Calculated properties

When a Si atom (bonded to 1 O at 1.68 Å and 3 Si at 2.39 to 2.49 Å; 1.3 Å from the defect's centre; 0.3 Å into the Si from the Si/SiO2 interface at the channel's upper face) at an O vacancy (charge 0; 0.1 Å into the amorphous SiO2 from the Si/SiO2 interface at the channel's upper face) in a stack of film of ZrO2 on SiO2-covered Si(001) is calculated with DFT-HSE06 (remark: one small model of the interface), the intrinsic-atomic-orbital (IAO) charge of Si (ground state) is 0.56 e. When a Si atom (bonded to 1 O at 1.67 Å, 2 Si at 2.36 to 2.37 Å and 1 Hf at 2.79 Å; 1.3 Å from the defect's centre; 0.4 Å into the Si from the interface) at an O vacancy (charge 0; 0.4 Å into the amorphous HfSiO4 from the interface) in a stack of HfSiO4/Si(001) is calculated with DFT-HSE06 (remark: one small model of the interface), the intrinsic-atomic-orbital (IAO) charge of Si (ground state) is 0.31 e. When a Si atom (bonded to 4 Si at 2.35 to 2.54 Å; 4.2 Å from the defect's centre; 6.6 Å into the Si from the other interface) at interstitial H (charge -1; 8.9 Å into the Si from the interface) in a stack of SiO2 on Si(001) is calculated with DFT-HSE06 (remark: one small model of the interface), the intrinsic-atomic-orbital (IAO) charge of Si (ground state) is -0.13 e. When a Si atom (bonded to 4 Si at 2.36 to 2.51 Å; 4.2 Å from the defect's centre; 8.1 Å into the Si from the other interface) at interstitial H (charge -1; 8.1 Å into the Si from the interface) in a stack of Si3N4/Si(001) is calculated with DFT-HSE06 (remark: one small model of the interface), the intrinsic-atomic-orbital (IAO) charge of Si (ground state) is -0.12 e. We ran DFT-HSE06 on a Si atom (bonded to 4 N at 1.65 to 1.86 Å; 3.3 Å from the defect's centre; 5.1 Å into the amorphous Si3N4 from the interface at the metal face (0001) of Al0.25Ga0.75N) at interstitial H (charge +1; 4.7 Å into the amorphous Si3N4 from the interface at the N face (000-1) of Al0.25Ga0.75N) in a stack of Si3N4/Al0.25Ga0.75N structure with polar interfaces (remark: one small model of the interface) and found that its intrinsic-atomic-orbital (IAO) charge of Si (ground state) is 1.48 e. We ran DFT-HSE06 on a Si atom (bonded to 2 O at 1.58 to 1.59 Å and 1 C at 1.82 Å; 2.2 Å from the defect's centre; 1.2 Å into the amorphous SiO2 from the interface at the C face (000-1) of 4H-SiC) at an O vacancy (charge +2; 1.5 Å into the amorphous SiO2 from the interface at the C face (000-1) of 4H-SiC) in a stack of nitrided SiO2 layer on the basal faces of 4H-SiC (remark: one small model of the interface) and found that its intrinsic-atomic-orbital (IAO) charge of Si (ground state) is 1.64 e. We ran DFT-HSE06 on a Si atom (bonded to 4 O at 1.59 to 1.72 Å; 3.8 Å from the defect's centre; 1.7 Å into the amorphous SiO2 from the interface) at an O vacancy with added H (charge +3; 0.9 Å into the amorphous HfO2 from the interface) in a stack of amorphous HfO2 on amorphous SiO2 (remark: one small model of the interface; includes a wider rearrangement of the stack; atoms move off their sites; the passivant doesn't stay bonded at the defect) and found that its intrinsic-atomic-orbital (IAO) charge of Si (ground state) is 1.80 e. We ran DFT-HSE06 on a Si atom (bonded to 4 Si at 2.31 to 2.35 Å; 2.8 Å from the defect's centre; 5.1 Å into the Si from the interface) at interstitial H (charge +1; 5.4 Å into the Si from the interface) in a stack of Si4O5N2/Si(001) (remark: one small model of the interface) and found that its intrinsic-atomic-orbital (IAO) charge of Si (ground state) is 0.00 e. When a Si atom (bonded to 4 O at 1.58 to 1.80 Å; 2.7 Å from the defect's centre; 3.3 Å into the amorphous SiO2 from the interface) at an O vacancy (charge +2; 5.2 Å into the amorphous SiO2 from the interface) in a stack of SiO2-on-Si3N4 structure is calculated with DFT-HSE06 (remark: one small model of the interface), the intrinsic-atomic-orbital (IAO) charge of Si (ground state) is 1.83 e. We ran DFT-HSE06 on a Si atom (bonded to 1 O at 1.61 Å and 2 N at 1.65 to 1.70 Å; 2.6 Å from the defect's centre; 0.6 Å into the amorphous Si2N2O from the interface) at an O vacancy (charge +2; 2.8 Å into the amorphous Si2N2O from the interface) in a stack of Si2N2O/Si(001) (remark: one small model of the interface) and found that its intrinsic-atomic-orbital (IAO) charge of Si (ground state) is 1.45 e. When a Si atom (bonded to 1 H at 1.42 Å and 3 O at 1.61 to 1.66 Å; bonded to the added H; 1.1 Å into the amorphous SiO2 from the interface) at an O vacancy with added 2 H (charge 0; 0.3 Å into the amorphous SiO2 from the interface) in a stack of orthorhombic-phase (100) Hf0.5Zr0.5O2 on top of a-SiO2 is calculated with DFT-HSE06 (remark: one small model of the interface; the alloy is an ordered stand-in; atoms move off their sites), the intrinsic-atomic-orbital (IAO) charge of Si (ground state) is 1.52 e. When a Si atom (bonded to 3 O at 1.59 to 1.60 Å and 1 F at 1.61 Å; bonded to the added F; 3.4 Å into the amorphous SiO2 from the interface) at an O vacancy with added 2 F (charge 0; 1.8 Å into the amorphous SiO2 from the interface) in a stack of amorphous SiO2 on amorphous InGaZnO4 (model 2) is calculated with DFT-HSE06 (remark: one small model of the interface), the intrinsic-atomic-orbital (IAO) charge of Si (ground state) is 1.89 e.